Relaxed structures from a DFT study of O on Sb's site at the Al core of the 30° Shockley partial in AlSb (F-43m)

They can include metastable forms and reference structures, such as a clean host or a free molecule. Learned potentials proposed many of the starting structures, and made any amorphous part.

The defect in the dipole's cell (Al288OSb287, charge -1), relaxed in r2SCAN:
576
Lattice="23.3494 -21.4254 1.0394 22.1577 21.4254 -0.9375 0 0 17.4789" pbc="T T T"
Sb 13.608 10.259 -0.4
Al 16.151 11.145 -0.265
Al 31.287 11.143 -0.314
Sb 18.73 6.686 -0.204
Sb 26.31 6.669 -0.156
Al 28.83 7.549 -0.218
Al 21.263 7.561 -0.163
Sb 21.231 10.236 -0.183
Sb 28.786 10.224 -0.223
Al 23.758 11.119 -0.174
Sb 16.176 13.829 -0.249
Al 18.721 14.7 -0.16
Al 26.275 14.686 -0.174
Sb 23.869 3.104 -0.074
Al 18.807 4.013 -0.131
Al 26.384 3.997 -0.093
Sb 23.756 13.796 -0.143
Sb 18.787 17.376 -0.079
Sb 26.299 17.363 -0.097
Al 24.009 0.432 0.05
Al 21.325 18.283 -0.045
Sb 14.121 -0.489 0.137
Al 16.577 0.457 0.051
Al 14.143 -3.173 0.299
Al 29.284 -3.09 0.252
Sb 31.912 -7.541 0.421
Sb 34.47 -3.882 0.41
Al 11.684 -6.874 0.499
Al 34.442 -6.587 0.519
Sb 11.713 -4.242 0.509
Sb 9.131 -7.626 0.651
Al 6.644 -3.151 0.772
Al 37.026 -3.06 0.9
Sb 6.696 -0.456 0.929
Al 4.246 0.486 1.037
Sb 44.894 -0.461 1.15
Al 42.389 0.443 1.204
Sb 37.177 -0.406 1.328
Sb 4.597 3.146 1.304
Al 7.167 4.016 1.387
Al 37.492 4.058 1.514
Sb 7.229 6.697 1.489
Sb 34.971 3.273 1.577
Sb 37.588 6.722 1.626
Al 9.781 7.557 1.699
Sb 12.441 3.077 1.828
Al 12.338 11.184 1.76
Sb 14.91 6.687 1.872
Al 32.543 7.678 1.89
Sb 17.428 10.253 1.936
Sb 32.546 10.327 1.869
Sb 10.438 -0.671 1.998
Al 14.973 4.009 1.959
Sb 22.527 6.67 2.034
Sb 30.067 6.699 1.986
Al 17.45 7.574 1.967
Al 25.051 7.553 2.031
Sb 25.013 10.228 2.011
Al 19.966 11.128 2
Al 27.532 11.111 1.971
Sb 19.979 13.805 2.029
Sb 27.521 13.785 1.997
Sb 32.724 -0.442 2.116
Sb 20.078 3.114 2.081
Sb 27.619 3.113 2.114
Al 22.603 3.996 2.102
Al 30.111 4.024 2.081
Al 22.509 14.695 2.053
Sb 22.56 17.373 2.135
Al 25.084 18.28 2.116
Sb 25.312 -0.456 2.23
Al 27.825 0.445 2.195
Sb 20.317 -18.297 2.303
Al 22.855 -17.396 2.308
Sb 17.736 -0.452 2.296
Al 12.823 0.448 2.255
Al 20.245 0.445 2.252
Sb 22.963 -14.721 2.418
Al 25.494 -13.827 2.437
Al 22.986 -6.691 2.446
Sb 22.933 -4.016 2.376
Al 17.88 -3.127 2.404
Al 25.456 -3.126 2.383
Al 17.937 -13.823 2.484
Sb 17.961 -11.149 2.52
Sb 25.531 -11.149 2.474
Al 20.477 -10.259 2.475
Al 28.065 -10.256 2.526
Sb 20.466 -7.583 2.461
Sb 28.067 -7.579 2.499
Al 15.419 -6.716 2.544
Sb 15.379 -4.037 2.498
Sb 30.567 -4 2.48
Al 33.093 -3.058 2.528
Al 35.035 0.772 2.538
Al 30.601 -6.676 2.581
Al 10.402 -3.287 2.621
Sb 33.16 -11.17 2.687
Al 12.931 -10.305 2.665
Sb 12.922 -7.637 2.707
Sb 35.712 -7.543 2.736
Al 7.872 -6.753 2.852
Sb 7.885 -4.089 2.909
Al 38.264 -6.696 2.973
Al 8.16 0.455 3.001
Sb 38.328 -4.021 3.054
Al 40.887 -3.144 3.156
Sb 3.078 -0.461 3.231
Al 0.582 0.457 3.284
Sb 41.144 -0.476 3.37
Al 38.642 0.399 3.452
Sb 8.493 3.085 3.557
Sb 38.761 3.101 3.641
Al 36.352 7.598 3.843
Al 11.072 3.915 3.943
Al 33.863 4.167 3.868
Sb 11.068 6.621 3.916
Sb 33.817 6.81 4.024
Al 13.604 7.56 4.032
Sb 13.606 10.256 3.972
Al 16.149 11.141 4.111
Al 31.297 11.164 4.076
Sb 16.171 13.823 4.135
Sb 16.263 3.116 4.188
Sb 31.422 3.117 4.211
Sb 18.727 6.68 4.171
Sb 26.312 6.673 4.222
Al 21.263 7.557 4.215
Al 28.823 7.574 4.175
Sb 21.234 10.233 4.189
Sb 28.791 10.247 4.155
Al 23.763 11.119 4.204
Sb 23.769 13.799 4.229
Al 18.713 14.698 4.216
Al 26.292 14.691 4.202
Al 31.526 0.422 4.339
Sb 23.87 3.107 4.304
Al 18.804 4.003 4.252
Al 26.379 3.999 4.298
Sb 18.773 17.373 4.305
Sb 26.342 17.373 4.272
Al 21.308 18.279 4.331
Sb 21.545 -0.454 4.426
Sb 29.026 -0.454 4.428
Al 24.053 0.437 4.412
Sb 24.128 -18.286 4.489
Al 19.107 -17.407 4.533
Al 26.672 -17.385 4.527
Al 16.415 0.45 4.451
Sb 19.193 -14.727 4.647
Sb 26.763 -14.708 4.626
Al 21.708 -13.828 4.615
Sb 24.255 -7.58 4.641
Al 19.206 -6.695 4.649
Sb 19.153 -4.021 4.586
Sb 26.733 -4.02 4.592
Al 21.665 -3.126 4.554
Al 29.26 -3.115 4.633
Sb 13.884 -0.469 4.565
Al 29.305 -13.821 4.702
Sb 21.739 -11.149 4.656
Sb 29.349 -11.138 4.724
Al 16.711 -10.264 4.72
Al 24.262 -10.257 4.657
Sb 16.696 -7.591 4.715
Al 26.784 -6.693 4.671
Al 14.102 -3.142 4.674
Sb 14.207 -11.169 4.82
Al 31.891 -10.245 4.847
Sb 31.911 -7.551 4.789
Sb 34.481 -3.9 4.774
Al 11.63 -6.703 4.879
Al 34.447 -6.602 4.888
Sb 11.595 -4.003 4.893
Sb 9.125 -7.598 5.032
Al 6.712 -3.166 5.148
Al 37.065 -3.092 5.236
Sb 6.976 -0.478 5.244
Al 35.123 0.746 5.16
Al 4.445 0.454 5.369
Sb 44.818 -0.463 5.544
Al 42.317 0.448 5.607
Sb 37.424 -0.468 5.665
Sb 4.619 3.131 5.658
Al 7.179 4.006 5.734
Sb 7.236 6.69 5.847
Al 37.603 4.078 5.866
Sb 35.112 3.263 6.018
Sb 37.62 6.74 6.005
Al 9.785 7.555 6.062
Al 12.337 11.185 6.131
Sb 12.396 3.049 6.22
Sb 14.894 6.669 6.247
Sb 32.566 10.281 6.233
Al 14.944 3.983 6.337
Sb 30.095 6.681 6.341
Al 17.437 7.562 6.339
Al 32.589 7.622 6.251
Sb 17.422 10.243 6.308
Al 30.178 4.005 6.402
Sb 22.538 6.669 6.41
Al 25.063 7.547 6.415
Sb 25.019 10.222 6.389
Al 19.961 11.122 6.368
Al 27.54 11.102 6.359
Sb 19.98 13.799 6.395
Sb 27.518 13.775 6.381
Al 22.509 14.695 6.418
Sb 32.989 -0.366 6.473
Sb 20.1 3.118 6.458
Sb 27.667 3.111 6.476
Al 22.631 3.996 6.493
Sb 22.568 17.372 6.494
Al 25.091 18.285 6.471
Sb 17.77 -0.454 6.601
Sb 25.287 -0.458 6.628
Al 20.274 0.447 6.59
Al 27.792 0.439 6.609
Sb 20.365 -18.296 6.708
Al 22.887 -17.391 6.695
Sb 22.971 -14.714 6.793
Al 25.497 -13.814 6.812
Sb 25.539 -11.136 6.846
Al 20.486 -10.249 6.849
Sb 20.467 -7.575 6.84
Al 22.987 -6.688 6.822
Sb 15.384 -4.04 6.841
Sb 22.93 -4.014 6.756
Sb 30.596 -3.976 6.846
Al 17.885 -3.128 6.761
Al 25.453 -3.127 6.761
Al 12.667 0.427 6.808
Al 17.964 -13.808 6.853
Sb 17.973 -11.136 6.898
Al 28.073 -10.245 6.899
Sb 28.081 -7.565 6.869
Al 15.427 -6.716 6.903
Al 30.617 -6.659 6.948
Al 33.128 -3.016 6.881
Al 12.936 -10.303 7.011
Sb 12.926 -7.638 7.006
Sb 33.159 -11.173 7.057
Sb 35.706 -7.544 7.113
Al 10.376 -3.288 7.199
Al 7.877 -6.786 7.258
Sb 7.867 -4.119 7.328
Al 38.255 -6.686 7.354
Sb 38.302 -4.007 7.448
Al 40.864 -3.134 7.535
Sb 3.125 -0.454 7.522
Al 0.625 0.459 7.597
Al 8.003 0.486 7.558
Sb 10.37 -0.667 7.812
Sb 41.057 -0.46 7.787
Al 38.552 0.479 7.91
Sb 8.453 3.118 7.946
Sb 38.783 3.148 8.041
Al 36.36 7.6 8.227
Al 11.048 3.932 8.324
Al 33.968 4.03 8.312
Sb 11.057 6.633 8.29
Sb 13.604 10.262 8.344
Sb 33.86 6.705 8.379
Al 13.598 7.566 8.403
Sb 18.729 6.685 8.538
Sb 28.807 10.206 8.531
Al 16.148 11.143 8.481
Al 31.333 11.062 8.477
Sb 16.174 13.826 8.505
Al 31.654 0.491 8.648
Sb 16.276 3.114 8.551
Sb 31.465 3.15 8.573
Al 18.802 4.012 8.613
Sb 26.339 6.658 8.601
Al 28.863 7.53 8.555
Al 21.262 7.562 8.582
Sb 21.229 10.237 8.559
Al 23.755 11.121 8.571
Sb 23.754 13.797 8.599
Al 18.72 14.698 8.58
Al 26.273 14.686 8.572
Sb 26.298 17.364 8.646
Sb 23.932 3.111 8.689
Al 26.473 3.986 8.697
Sb 18.789 17.372 8.661
Al 21.327 18.282 8.695
Sb 21.511 -0.446 8.812
Sb 29.137 -0.438 8.765
Al 24.031 0.437 8.805
Al 16.575 0.455 8.792
Sb 24.157 -18.288 8.867
Al 19.131 -17.397 8.919
Al 26.694 -17.386 8.891
Al 21.656 -3.119 8.929
Sb 14.119 -0.494 8.879
Sb 19.202 -14.718 9.025
Sb 26.77 -14.709 8.991
Al 21.715 -13.822 8.99
Sb 21.748 -11.144 9.028
Al 24.27 -10.25 9.03
Sb 24.266 -7.573 9.012
Al 19.196 -6.688 9.024
Al 26.795 -6.681 9.04
Sb 19.14 -4.012 8.96
Sb 26.752 -4.006 8.961
Al 14.142 -3.179 9.042
Al 29.283 -3.102 8.999
Al 29.312 -13.829 9.068
Sb 29.352 -11.143 9.094
Al 16.702 -10.261 9.094
Sb 16.682 -7.585 9.091
Sb 34.46 -3.893 9.149
Sb 14.191 -11.15 9.194
Al 31.891 -10.244 9.217
Sb 31.908 -7.549 9.162
Al 11.687 -6.886 9.247
Al 34.439 -6.594 9.262
Sb 11.712 -4.251 9.252
Sb 9.15 -7.688 9.412
Al 6.643 -3.149 9.517
Al 37.018 -3.04 9.62
Sb 6.695 -0.454 9.671
Al 4.245 0.489 9.778
Sb 44.903 -0.463 9.886
Al 42.402 0.444 9.934
Sb 37.18 -0.382 10.047
Sb 4.595 3.148 10.046
Al 7.166 4.018 10.127
Al 37.492 4.045 10.226
Sb 7.229 6.699 10.231
Sb 37.616 6.717 10.385
Al 9.781 7.561 10.441
Al 12.337 11.195 10.504
Sb 12.436 3.075 10.565
Sb 34.981 3.498 10.635
Sb 14.907 6.687 10.611
Sb 32.607 10.138 10.638
Sb 10.436 -0.673 10.738
Al 14.966 4.008 10.696
Sb 30.135 6.652 10.74
Al 32.682 7.425 10.692
Al 17.445 7.574 10.707
Sb 25.015 10.225 10.749
Sb 17.425 10.252 10.678
Al 19.962 11.131 10.739
Al 27.538 11.103 10.713
Sb 27.523 13.778 10.735
Sb 20.084 3.113 10.817
Al 22.612 3.995 10.837
Sb 22.534 6.669 10.772
Al 25.06 7.551 10.772
Sb 19.976 13.807 10.77
Al 22.504 14.698 10.792
Sb 32.791 -0.397 10.912
Sb 27.806 3.118 10.886
Al 30.375 3.989 10.877
Sb 22.557 17.375 10.876
Al 25.081 18.283 10.856
Sb 17.735 -0.454 11.036
Sb 25.35 -0.444 10.981
Al 12.82 0.447 10.994
Al 20.244 0.444 10.992
Al 27.877 0.444 10.96
Sb 20.381 -18.301 11.087
Al 22.899 -17.392 11.07
Sb 22.945 -4.006 11.12
Al 17.877 -3.13 11.146
Al 25.471 -3.116 11.13
Sb 22.972 -14.715 11.169
Al 17.948 -13.812 11.222
Al 25.501 -13.82 11.183
Sb 25.538 -11.141 11.218
Al 20.485 -10.249 11.216
Sb 20.474 -7.574 11.204
Sb 28.076 -7.568 11.242
Al 22.994 -6.682 11.189
Sb 15.377 -4.046 11.241
Sb 30.583 -3.982 11.225
Al 35.069 0.931 11.183
Sb 17.972 -11.14 11.265
Al 28.072 -10.248 11.268
Al 15.416 -6.727 11.292
Al 30.609 -6.661 11.321
Al 33.11 -3.026 11.27
Sb 33.16 -11.165 11.431
Al 12.933 -10.327 11.423
Al 10.4 -3.289 11.361
Sb 12.919 -7.655 11.455
Sb 35.708 -7.529 11.485
Al 7.878 -6.765 11.586
Sb 7.886 -4.098 11.646
Al 38.257 -6.669 11.717
Al 8.161 0.459 11.74
Sb 38.311 -3.986 11.796
Al 40.884 -3.147 11.892
Sb 3.077 -0.458 11.971
Al 0.582 0.459 12.025
Sb 41.167 -0.485 12.099
Al 38.673 0.39 12.162
Sb 8.494 3.088 12.296
Sb 38.782 3.078 12.344
Al 36.328 7.549 12.604
Al 11.073 3.917 12.682
Sb 11.069 6.623 12.655
Sb 13.606 10.26 12.712
Al 13.605 7.563 12.771
Al 16.146 11.149 12.85
Al 31.317 11.122 12.777
Sb 16.258 3.114 12.921
Sb 33.903 6.508 12.923
Sb 18.724 6.678 12.906
Al 28.855 7.548 12.914
Al 21.258 7.559 12.946
Sb 21.231 10.235 12.925
Sb 28.803 10.226 12.884
Al 23.759 11.123 12.936
Sb 16.167 13.835 12.872
Al 26.289 14.694 12.934
Sb 23.893 3.107 13.024
Al 18.796 4.002 12.981
Al 26.414 3.99 13
Sb 26.331 6.667 12.951
Sb 23.766 13.802 12.964
Al 18.711 14.701 12.956
Sb 18.768 17.376 13.045
Sb 26.341 17.376 13.008
Al 24.054 0.436 13.145
Sb 31.692 3.131 13.108
Al 21.303 18.282 13.071
Sb 21.546 -0.457 13.163
Sb 29.097 -0.435 13.191
Al 16.411 0.449 13.188
Al 31.612 0.457 13.164
Sb 24.145 -18.287 13.254
Al 19.116 -17.407 13.287
Al 26.684 -17.381 13.279
Sb 19.151 -4.029 13.327
Sb 26.754 -4.007 13.337
Al 21.662 -3.13 13.295
Sb 13.881 -0.472 13.303
Sb 19.18 -14.733 13.395
Sb 26.769 -14.704 13.371
Al 21.7 -13.83 13.364
Al 29.309 -13.814 13.445
Sb 21.737 -11.152 13.399
Al 24.262 -10.253 13.4
Sb 24.261 -7.576 13.383
Al 19.2 -6.706 13.392
Al 26.793 -6.681 13.414
Al 14.099 -3.145 13.413
Al 29.286 -3.094 13.386
Sb 29.354 -11.129 13.467
Al 16.698 -10.29 13.467
Sb 16.691 -7.612 13.46
Sb 31.916 -7.533 13.533
Sb 34.471 -3.864 13.526
Sb 14.2 -11.21 13.573
Al 31.894 -10.231 13.59
Al 11.627 -6.708 13.616
Al 34.445 -6.574 13.637
Sb 11.592 -4.006 13.632
Sb 9.131 -7.63 13.751
Al 35.351 1.199 13.75
Al 6.709 -3.158 13.876
Al 37.034 -3.026 13.968
Sb 6.974 -0.473 13.98
Al 4.443 0.456 14.109
O 35.654 3.001 14.164
Al 34.101 4.014 14.226
Sb 44.814 -0.461 14.285
Al 42.312 0.447 14.347
Sb 37.415 -0.388 14.395
Sb 4.628 3.131 14.406
Al 37.284 3.786 14.445
Al 7.186 4.009 14.478
Sb 7.241 6.692 14.587
Sb 37.498 6.521 14.741
Al 9.789 7.559 14.802
Al 12.34 11.191 14.87
Sb 12.398 3.05 14.958
Sb 14.896 6.669 14.984
Al 32.606 7.65 14.965
Sb 17.424 10.244 15.042
Sb 32.552 10.303 14.965
Al 14.946 3.984 15.074
Al 30.143 3.975 15.125
Sb 22.532 6.67 15.137
Sb 30.109 6.668 15.086
Al 25.056 7.549 15.131
Al 17.438 7.563 15.075
Sb 25.014 10.224 15.116
Al 19.962 11.124 15.106
Al 27.535 11.104 15.075
Sb 19.981 13.801 15.134
Sb 27.516 13.777 15.108
Sb 20.09 3.115 15.182
Sb 27.631 3.105 15.202
Al 22.616 3.996 15.199
Al 22.509 14.696 15.156
Sb 22.566 17.374 15.233
Al 25.09 18.286 15.208
Sb 17.765 -0.457 15.336
Sb 33.2 -0.146 15.255
Al 20.267 0.445 15.322
Al 27.78 0.435 15.335
Al 22.877 -17.389 15.448
Sb 25.278 -0.468 15.36
Sb 20.349 -18.299 15.465
Sb 22.971 -14.712 15.536
Sb 22.922 -4.032 15.494
Al 17.881 -3.131 15.498
Al 25.445 -3.137 15.498
Al 12.667 0.429 15.546
Al 17.86 -13.928 15.596
Al 25.5 -13.806 15.553
Sb 17.923 -11.226 15.638
Sb 25.548 -11.125 15.586
Al 20.442 -10.299 15.588
Al 28.084 -10.223 15.64
Sb 20.447 -7.614 15.578
Sb 28.107 -7.535 15.61
Al 15.424 -6.72 15.641
Al 22.969 -6.709 15.56
Sb 15.381 -4.043 15.579
Sb 30.664 -3.898 15.593
Al 33.203 -2.853 15.638
Al 12.927 -10.305 15.745
Sb 12.924 -7.64 15.744
Al 30.647 -6.6 15.69
Sb 33.163 -11.168 15.796
Sb 35.708 -7.536 15.85
Al 10.375 -3.283 15.934
Al 7.87 -6.774 15.961
Al 38.251 -6.661 16.085
Sb 7.864 -4.11 16.051
Sb 38.289 -3.973 16.171
Al 40.858 -3.13 16.275
Sb 3.121 -0.453 16.262
Al 0.62 0.458 16.34
Al 8.003 0.487 16.295
Sb 10.371 -0.663 16.549
Sb 41.055 -0.458 16.532
Al 38.544 0.456 16.67
Sb 8.459 3.118 16.687
Sb 38.598 3.13 16.708
Al 33.712 4.185 16.831
Al 36.307 7.569 16.94
Sb 11.061 6.633 17.028
Al 11.053 3.932 17.064
Al 13.602 7.564 17.141
Sb 33.773 6.825 17.191
Al 31.629 0.528 17.343
Sb 16.279 3.115 17.289
Sb 31.313 3.176 17.366
Sb 21.494 -0.456 17.544
Sb 29.119 -0.426 17.495
Sb 24.154 -18.289 17.609
Al 19.004 -17.414 17.619
Al 26.693 -17.385 17.632
Sb 26.772 -14.708 17.729
Al 21.69 -13.838 17.723
Sb 24.261 -7.581 17.748
Sb 19.133 -4.023 17.696
Sb 26.753 -4.007 17.696
Al 21.647 -3.129 17.664
Sb 19.166 -14.743 17.76
Al 29.315 -13.827 17.805
Sb 21.732 -11.159 17.764
Sb 29.354 -11.14 17.832
Al 16.687 -10.279 17.825
Al 24.259 -10.258 17.766
Sb 16.675 -7.6 17.826
Al 19.187 -6.701 17.759
Al 26.792 -6.682 17.776
Sb 14.18 -11.174 17.921
Al 31.893 -10.239 17.954
